DFT results

When wurtzite beryllium monoxide (ε_biax = +1% in the (0001) plane) is calculated with Tersoff (force field), the energy relative to the unstrained cell is 2.476 meV/atom and the mean in-plane stress, positive in tension is 5.258 GPa. When cubic Cs2PdF6 (Fm-3m) (uniaxial strain ∥ [111]: -1%) is calculated with r2SCAN, the energy relative to the unstrained cell is 0.237 meV/atom and the uniaxial stress, positive in tension is -0.214 GPa. We ran PBE+D3 on Al6Ga2P7N (Cm) (+1.5% shear strain between [001] and [010]) (remark: doubtful: it includes the strain energy of another functional's geometry) and found that its energy relative to the unstrained cell is 0.554 meV/atom. We ran PET-OMAD-S (machine-learned potential) on orthorhombic dizinc stannate (Pbam) (ε_biax = +1% in the (001) plane) and found that its energy relative to the unstrained cell is 1.772 meV/atom and its mean in-plane stress, positive in tension is 2.439 GPa.